[r2SCAN with semicore states] amorphous oxide with a metal composition of In:Ga:Zn = 3:2:1, Ga atom (bonded to 4 O at 1.81 to 1.87 Å) (the lower in coupling of 2 such), defect-free quenched configuration #5 (remark: such values missed their lab check; a learned potential made the glass): C_Q (e²qQ/h) of ⁷¹Ga = 7.7 MHz
[HSE06 on r2SCAN geometries] indium gallium oxide (amorphous, 1 In per 1 Ga), Ga atom (bonded to 4 O; to 5 O without the defect; 3.98 Å from the defect) at an O vacancy with one H 3.0 Å away (charge +1; as H on metal; the missing O was bonded to 2 In and 2 Ga; the metals nearest to the vacant site are In at 2.2 Å, Ga at 2.4 Å, Ga at 2.4 Å, In at 2.8 Å and Ga at 3.4 Å) (remark: such values missed their lab check; a learned potential made the glass): C_Q (e²qQ/h) of ⁷¹Ga = -24.7 MHz
[LAK on r2SCAN geometries] amorphous Ga-Zn oxide (Ga:Zn = 2:1), Ga atom (bonded to 4 O; 3.75 Å from the defect) at an O vacancy (charge +2; the missing O was bonded to 2 Ga and 1 Zn; nearest metals Zn at 2.4 Å, Ga at 2.5 Å, Ga at 2.8 Å, Ga at 2.9 Å and Zn at 3.3 Å) (remark: such values missed their lab check; a learned potential made the glass): C_Q (e²qQ/h) of ⁷¹Ga = 15.0 MHz
[HSE06 on r2SCAN geometries] gallium zinc oxide (amorphous, 5 Ga per 1 Zn), Ga atom (bonded to 5 O; 2.39 Å from the defect) at interstitial H (charge +1; as a hydroxyl; nearest metals Ga at 2.3 Å, Ga at 2.4 Å, Ga at 2.6 Å, Zn at 2.6 Å and Ga at 3.1 Å) (remark: such values missed their lab check; a learned potential made the glass): C_Q (e²qQ/h) of ⁷¹Ga = 7.6 MHz
[HSE06 on r2SCAN geometries] amorphous Ga-Zn oxide (Ga:Zn = 1:1), Ga atom (bonded to 4 O; 2.44 Å from the defect) at interstitial H (charge -1; as a hydroxyl; nearest metals Zn at 2.2 Å, Zn at 2.3 Å, Ga at 2.4 Å, Ga at 2.5 Å and Zn at 2.6 Å) (remark: such values missed their lab check; a learned potential made the glass; metals trap two of the electrons; includes a lasting rearrangement of the glass): C_Q (e²qQ/h) of ⁷¹Ga = 23.0 MHz
[r²SCAN] amorphous oxide with a metal composition of In:Ga:Zn = 1:2:1, Ga atom (bonded to 4 O; 3.48 Å from the defect) at interstitial H (charge -1; as H on metal; nearest metals Ga at 1.6 Å, In at 2.1 Å, Zn at 2.9 Å, Zn at 3.4 Å and Zn at 3.4 Å) (remark: such values missed their lab check; a learned potential made the glass; usually not the lowest form at this charge; includes a lasting rearrangement of the glass; the sign means little, as η is near 1): C_Q (e²qQ/h) of ⁷¹Ga = 17.9 MHz, asymmetry parameter η of the electric field gradient tensor = 0.92
[r²SCAN] indium gallium oxide (amorphous, 3 In per 1 Ga), Ga atom (bonded to 4 O; to 5 O without the defect; 2.39 Å from the defect) at an O vacancy holding two H (charge +2; as one H on metal and a hydroxyl; the missing O was bonded to 2 In and 2 Ga; nearest metals Ga at 1.8 Å, In at 2.4 Å, Ga at 2.4 Å, In at 2.4 Å and Ga at 3.4 Å) (remark: such values missed their lab check; a learned potential made the glass): C_Q (e²qQ/h) of ⁷¹Ga = -18.5 MHz, asymmetry parameter η of the electric field gradient tensor = 0.39
[LAK on r2SCAN geometries] amorphous In-Ga-Zn oxide (In:Ga:Zn = 2:3:1), Ga atom (bonded to 4 O; 2.73 Å from the defect) at interstitial H (charge -1; as H on metal; nearest metals In at 1.9 Å, In at 2.0 Å, Ga at 2.7 Å, In at 3.1 Å and Zn at 3.2 Å) (remark: such values missed their lab check; a learned potential made the glass; usually not the lowest form at this charge; includes a lasting rearrangement of the glass): C_Q (e²qQ/h) of ⁷¹Ga = 15.4 MHz
[HSE06 on r2SCAN geometries] amorphous oxide with a metal composition of In:Ga:Zn = 1:3:6, Ga atom (neighbours O at 1.80, 1.80 and 1.80 Å; H at 1.68 Å; nearest metal Ga at 3.03 Å; 1.68 Å from the defect) at an O vacancy holding one H (charge +1; as H on metal; the missing O was bonded to 2 Ga and 1 Zn; nearest metals Ga at 1.8 Å, Ga at 1.8 Å, Zn at 2.6 Å, Zn at 3.2 Å and Ga at 3.4 Å) (remark: such values missed their lab check; a learned potential made the glass): C_Q (e²qQ/h) of ⁷¹Ga = 19.3 MHz, asymmetry parameter η of the electric field gradient tensor = 0.24
[LAK on r2SCAN geometries] amorphous In-Ga oxide (In:Ga = 1:2), Ga atom (bonded to 4 O at 1.77 to 1.87 Å), defect-free, quenched sample 7 (remark: such values missed their lab check; a learned potential made the glass; the sign means little, as η is near 1): C_Q (e²qQ/h) of ⁷¹Ga = -19.5 MHz
[r²SCAN] glassy Ga2O3, Ga atom (bonded to 5 O; 3.44 Å from the defect) at an O vacancy holding one H (charge -1; as H on metal; the missing O was bonded to 3 Ga; nearest metals Ga at 1.6 Å, Ga at 1.9 Å, Ga at 2.1 Å, Ga at 3.2 Å and Ga at 3.4 Å) (remark: such values missed their lab check; a learned potential made the glass; metals trap two of the electrons): C_Q (e²qQ/h) of ⁷¹Ga = -18.6 MHz, asymmetry parameter η of the electric field gradient tensor = 0.46
[LAK on r2SCAN geometries] gallium zinc oxide (amorphous, 1 Ga per 2 Zn), Ga atom (bonded to 4 O; 3.67 Å from the defect) at an O vacancy (charge +2; the missing O was bonded to 3 Zn; nearest metals Zn at 1.8 Å, Zn at 1.9 Å, Ga at 3.0 Å, Ga at 3.1 Å and Ga at 3.2 Å) (remark: such values missed their lab check; a learned potential made the glass; includes a lasting rearrangement of the glass; the sign means little, as η is near 1): C_Q (e²qQ/h) of ⁷¹Ga = -20.0 MHz